First-principles data

[r2SCAN+rVV10] one Cd atom on free-standing pristine monolayer GaSe, where it lands: Bader partial charge of cadmium = 0.05 e, Hirshfeld atomic spin moment, Cd = 0.00 μB, total magnetic moment = 0.0 μB, shortest cadmium–selenium distance = 3.69 Å
[r²SCAN] molybdenum mononitride (MoN) (Pnma, #62), Cd_N center: partial charge on cadmium from Bader analysis = -0.31 e, Cd site moment, m(Cd) = 0 μB, relaxation volume = 16.1 Å3, closest Cd-Mo contact = 2.45 Å, closest Cd-N contact = 2.82 Å
[r²SCAN] niobium(IV) carbide (NbC) (Fm-3m, #225), cadmium diffusion via vacancies, substituting for C, as a complex with a vacant C site: Q_Bader(Cd), lowest-energy state = -0.43 e, μ(Cd) in the lowest-energy state = 0 μB, defect-induced volume change upon relaxation, lowest-energy state = 15.6 Å3, minimum Cd-Nb distance in the ground state = 2.53 Å, minimum Cd-C distance in the ground state = 3.16 Å